Lu₂CdSe₄ (Pnma, no. 62) was studied in DD-r2SCANH with spin-orbit coupling, where its computed band gap equals 2.9 eV.
Within HSE06, γ-Ca2SiO4 (Pnma) is found to have a computed band gap of 5.9 eV.
Cu₃Sn₄I (C2/m, no. 12) was studied in r2SCAN+rVV10, where its computed band gap equals 0.0 eV.
Within r2SCAN0, Ba₇Ca₈CdO₁₆ (Pmn2₁, no. 31) is found to have a computed band gap of 4.0 eV.
Within r2SCAN, YAlSi₂ (P-3m1, no. 164) is found to have a computed band gap of 0.0 eV.
Cu3Be2B3Te8 (P-4) was studied in HSE06, where its computed band gap equals 1.8 eV.
Within HSE06, CsGaTeSe (C2/c, no. 15) is found to have a computed band gap of 2.8 eV.
Within r2SCAN+rVV10, K3TlTaO3F3 (I4mm) is found to have a computed band gap of 2.9 eV.